{"formula": "shandite-type In2Ni3S2", "case": "+3% strain along the [0001] axis, no transverse cell relaxation", "xc": "r2SCAN", "mean density of states in a window of roughly ±0.2 eV centred on E_F [states/eV per atom]": 0.451}
{"formula": "Ta", "sg": "Im-3m", "xc": "PBE", "mean density of states in a window of roughly ±0.2 eV centred on E_F [states/eV per atom]": 1.346, "average band velocity magnitude at E_F [10⁵ m/s]": 5.890}
{"formula": "MgPt", "sg": "P213", "xc": "PBEsol", "mean density of states in a window of roughly ±0.2 eV centred on E_F [states/eV per atom]": 0.405}
{"formula": "FeNiPt2", "sg": "P4/mmm", "case": "[100], [001] shear strain component = +1.5%", "xc": "PBE", "mean density of states in a window of roughly ±0.2 eV centred on E_F [states/eV per atom]": 0.811, "average band velocity magnitude at E_F [10⁵ m/s]": 3.593, "degree of spin polarisation around E_F [%]": -54.46, "maximum site-projected spin moment [μ_B]": 3.144, "strain energy [meV atom⁻¹]": 1.019, "shear component of the stress tensor [GPa]": 1.629}
{"formula": "Zn3GeO4", "sg": "Cm", "case": "on the lattice of Sn3GeO4", "xc": "LDA", "remark": "doubtful", "mean density of states in a window of roughly ±0.2 eV centred on E_F [states/eV per atom]": 0.082}
{"formula": "B4OsRu", "sg": "Pmm2", "case": "biaxial ε_∥ = -2%, (001) plane", "xc": "r2SCAN", "mean density of states in a window of roughly ±0.2 eV centred on E_F [states/eV per atom]": 0.191, "strain energy [meV atom⁻¹]": 16.27, "average in-plane stress (σ_xx + σ_yy)/2 (tensile > 0) [GPa]": -14.90}
{"formula": "Co4Fe5Ni", "sg": "P4/mmm", "xc": "r2SCAN+rVV10", "mean density of states in a window of roughly ±0.2 eV centred on E_F [states/eV per atom]": 0.633, "degree of spin polarisation around E_F [%]": -60.12, "maximum site-projected spin moment [μ_B]": 3.004}
{"formula": "GeHfZn2", "sg": "P4/mmm", "xc": "PBEsol", "mean density of states in a window of roughly ±0.2 eV centred on E_F [states/eV per atom]": 0.363, "average band velocity magnitude at E_F [10⁵ m/s]": 7.268, "polycrystalline shear modulus in the Voigt-Reuss-Hill approximation [GPa]": 59.89, "E_VRH [GPa]": 153.3, "elastic stiffness constant C11 [GPa]": 202.7, "elastic stiffness constant C12 [GPa]": 87.56}
{"formula": "Pb3CGe2", "sg": "P3m1", "xc": "revTPSS", "mean density of states in a window of roughly ±0.2 eV centred on E_F [states/eV per atom]": 0.217}
{"formula": "AuBSe2", "sg": "P3m1", "xc": "PBE", "mean density of states in a window of roughly ±0.2 eV centred on E_F [states/eV per atom]": 0.271}
{"formula": "MnNa2NiO4", "sg": "I-4m2", "case": "biaxial ε_∥ = -0.8%, (100) plane", "xc": "PBE", "mean density of states in a window of roughly ±0.2 eV centred on E_F [states/eV per atom]": 0.266, "degree of spin polarisation around E_F [%]": 25.70, "maximum site-projected spin moment [μ_B]": 3.348}
{"formula": "ordered Sn0.5Si1.5GeC", "sg": "Pm", "case": "[001], [010] shear strain component = +4.5%", "xc": "GFN1-xTB (tight binding)", "mean density of states in a window of roughly ±0.2 eV centred on E_F [states/eV per atom]": 0.258, "strain energy [meV atom⁻¹]": 9.720, "shear component of the stress tensor [GPa]": 2.018}
{"formula": "HgSb3", "sg": "I4/mmm", "xc": "PBE", "remark": "doubtful", "mean density of states in a window of roughly ±0.2 eV centred on E_F [states/eV per atom]": 0.547}
{"formula": "GaHgSeTe", "sg": "P-6m2", "xc": "AM05", "mean density of states in a window of roughly ±0.2 eV centred on E_F [states/eV per atom]": 0.294}
{"formula": "CoInNi", "sg": "P3m1", "case": "biaxial ε_∥ = +1%, (0001) plane", "xc": "PBEsol", "mean density of states in a window of roughly ±0.2 eV centred on E_F [states/eV per atom]": 1.040, "degree of spin polarisation around E_F [%]": -47.52, "maximum site-projected spin moment [μ_B]": 1.056, "strain energy [meV atom⁻¹]": 2.549, "average in-plane stress (σ_xx + σ_yy)/2 (tensile > 0) [GPa]": 3.214}
{"formula": "HfMoNbS6", "case": "two-dimensional structure", "xc": "r2SCAN", "mean density of states in a window of roughly ±0.2 eV centred on E_F [states/eV per atom]": 0.553}